First-principles data

With r2SCAN meta-GGA, we obtain for barium metaniobate (BaNb₂O₆) (space group P4mm, #99) a magnetic moment of 0.00 Bohr magnetons per atom.
Calculations on Pb₅As₂ (space group R-3m, #166) with optB86b-vdW yield a magnetic moment of 0.00 Bohr magnetons per atom.
Calculations on NaCaNb₂O₆ (space group Pmn2₁, #31) with r2SCAN meta-GGA yield a magnetic moment of 0.00 Bohr magnetons per atom.
Calculations on Ge10Se3 (space group Im-3) with r2SCAN+rVV10 yield a magnetic moment of 0.00 Bohr magnetons per atom.
With r2SCAN+rVV10, we obtain for forsterite (Mg2SiO4) (space group Pnma) a magnetic moment of 0.00 Bohr magnetons per atom.
With r2SCAN meta-GGA, we obtain for Sc₂AsS (space group P4/mmm, #123) a magnetic moment of 0.00 Bohr magnetons per atom.
With r2SCAN meta-GGA, we obtain for AlSnAsO₆ (space group P312, #149) a magnetic moment of 0.00 Bohr magnetons per atom.
With r2SCAN+U+rVV10, we obtain for MgNiGeO₄ (space group Imma, #74) a magnetic moment of 0.00 Bohr magnetons per atom.
With r2SCAN+rVV10, we obtain for CdZn₃(CN₂)₄ (space group C2, #5) a magnetic moment of 0.00 Bohr magnetons per atom.
With r2SCAN meta-GGA, we obtain for Y₃AsN₄ (space group R3m, #160) a magnetic moment of 0.00 Bohr magnetons per atom.
With r2SCAN meta-GGA, we obtain for ZrRuRhAl (space group P4/nmm, #129) a magnetic moment of 0.00 Bohr magnetons per atom.
Calculations on Li₂ZnGa₂O₅ (space group Cm, #8) with HSE06 hybrid DFT yield a magnetic moment of 0.00 Bohr magnetons per atom.